Compound, Space group, Case, Theory, Remark, Result
ZrPtS3Te, P3m1, -, rev-vdW-DF2, -, heat of formation -1.02 eV atom⁻¹
AuSnAs, P3m1, -, DFT (r2SCAN), -, density of states N(E) averaged over approximately EF ± 0.4 eV 0.462 states/eV per atom
La2Pd2In, P4/mbm, "Pt substituting for Pd, 1 in 12", PET-MAD-S 1.6 (machine-learned potential), -, substitution energy E_sub -0.74 eV
CuInSnTe4, I-4, -, DFT (r2SCAN), -, atomic volume 33.2 Å³/atom
PdAgTl2Cl6, I4/m, "Cd replacing Tl (CdTl), 1 in 6", DFT-PBEsol, -, substitution energy E_sub 0.18 eV
SrIrNiSb2, P4/nmm, -, SevenNet-l3i5 (machine-learned potential), -, atomic volume 22.3 Å³/atom
Hf2ZrTi5N8, R3m, -, PET-OMAD-S (machine-learned potential), -, heat of formation -1.93 eV atom⁻¹
Pt9AlSn2, P4/mmm, "neutral Al antisite on the Sn site (AlSn), 24-atom cell, from the pure elements", r2SCAN+rVV10+SOC, doubtful: it includes the strain energy of another functional's geometry, defect formation enthalpy ΔHf -1.03 eV
Sn2PbGe2STe4, P1, -, hybrid DFT (HSE06), doubtful: it includes the strain energy of another functional's geometry, ΔE_mix vs. Cm Sn2Ge3STe4 and Cm Sn2Pb3STe4 -3.674 meV per atom
TlSe-type InGaTe2, I4/mcm, "Sn substituting for In, 1 in 8", DFT (r2SCAN), -, a-axis lattice constant 8.561 angstrom; c-axis length 6.711 angstrom; ΔV_atom/V_atom -0.706 %
cubic Laves phase NbCr2, -, "Ga replacing Nb (GaNb), 1 in 8", DFT (r2SCAN), -, a-axis lattice constant 6.883 angstrom; average of the 16 shortest interatomic distances from the doping site 2.855 angstrom; ΔV_atom/V_atom -1.313 %
ordered MoS1.75Te0.25, P3m1, "Re replacing Mo (ReMo) (site 4 of 4), 1 in 12", r2SCAN+D3(BJ), -, substitution energy E_sub 1.33 eV
RuSn3Pb5, Amm2, -, DFT-PBEsol, -, theoretical Eg 0.00 eV
AsP2S6, P-31m, -, rev-vdW-DF2, -, compression modulus 40 GPa
Ta4Nb2TiC7, Cm, "neutral Ta antisite on the Nb site (TaNb) (site 2 of 2), 42-atom cell, from the pure elements", r2SCAN-L, doubtful: it includes the strain energy of another functional's geometry, defect formation enthalpy ΔHf -0.09 eV
D019 WCo3, P63/mmc, "Au replacing Co (AuCo), 1 in 18", BEEF-vdW, doubtful: it includes the strain energy of another functional's geometry, substitution energy E_sub 1.65 eV
TaRhNiZn(100) slab, I-4m2, 3.9 Å film, DFT (r2SCAN), -, density of states N(E) averaged over approximately EF ± 0.2 eV 0.551 states/eV per atom
MgMo2Si2, P4/mbm, -, DFT-PBEsol, -, wavenumber of the lowest-lying optical phonon at the Brillouin zone centre (negative if imaginary) 150.0 1/cm
Hf2AlN MAX phase, P63/mmc, "neutral Al antisite on the Hf site (AlHf), 32-atom cell", AM05, -, density of states N(E) averaged over approximately EF ± 0.4 eV 0.337 states/eV per atom
HfTa2TiSe8, -, sheet, DFT-PBEsol, -, density of states N(E) averaged over approximately EF ± 0.4 eV 0.395 states/eV per atom
In2Ga2AlN5, Cm, "As replacing N (AsN) (next to 2 Ga and 2 In), 1 in 25", RS-DDH, -, theoretical widest gap in the density of states around EF 1.531 eV; theoretical HOMO-LUMO gap 1.531 eV
Al2SiTe, I-42d, -, DFT-PBEsol, doubtful, CBM effective mass 0.33 m_e
CoCrP2(001) slab, P21/m, 11.6 Å film, DFT-PBEsol, -, E_surf 2.24 J m-2
Ti4CoPt3Si4, Pm, -, DFT-PBEsol, -, density of states N(E) averaged over approximately EF ± 0.4 eV 0.573 states/eV per atom